DFT results

- β-Si3N4(0001) surface terminated with 6.0 NH2 and 6.0 NH per nm², band of the antisymmetric N-C stretch of CH3 bonded to N (mixed with the skeletal bend at Si bonded to two C and two N; rock of CH3 bonded to N; one mode per cell) at the reacting site after the step N-H* + SiMe3(NMe2) → N-SiMe2(NMe2)* + CH4, A_cell = 1.5 nm²: rev-vdW-DF2 (remark: not checked against measurements; the product may have lower forms) out-of-plane IR intensity per cell 3.7 km/mol
- NH2-functionalized (101) face of α-cristobalite SiO2 (4.9 groups/nm²), band of the scissor of NH2 bonded to Si (the higher in wavenumber of 2 such; 4 modes per cell), A_cell = 1.6 nm²: DFT (PBEsol) (remark: not checked against measurements; one of several forms of this termination; rough, from few k-points) IIR per cell (in-plane, x + y) 27 km/mol
- clean Si(001)-(2×1) surface, band of the rock of CH3 bonded to Si (mixed with the wag of SiH2 bonded to C and Ge; 2 modes per cell) at the reacting site after the step SiH3CH3(g) → SiH2CH3* + H* (at the two atoms of one dimer (bare Si and bare Ge)), A_cell = 2.4 nm²: DFT (PBEsol) (remark: not checked against measurements; the product may have lower forms; rough, from few k-points) IIR per cell (in-plane, x + y) 250 km/mol
- hydroxylated α-Al2O3(0001) surface with 15.3 bridging OH groups per nm², band of the torsion of CH3 bonded to Si (3 modes per cell) at the reacting site after the step O-H* + SiMe2(NMe2)2 → O-SiMe2(NMe2)* + HNMe2, A_cell = 1.4 nm²: DFT (PBEsol) (remark: not checked against measurements; the product may have lower forms; less sure, as it couples to atoms that were held) out-of-plane IR intensity per cell 13 km/mol
- (-111) facet of monoclinic HfO2 hydroxylated to 2.3 terminal and 2.3 bridging OH sites per nm², band of the C-C stretch of CH bonded to two C (mixed with the bend of CH bonded to two C; skeletal bend at CH bonded to two C; the 3rd highest in wavenumber of 3 such; one mode per cell) at the reacting site after the step OH* + aniline → NHPh* + H2O, A_cell = 1.3 nm²: rev-vdW-DF2 (remark: not checked against measurements; the product may have lower forms) out-of-plane IR intensity per cell 0.7 km/mol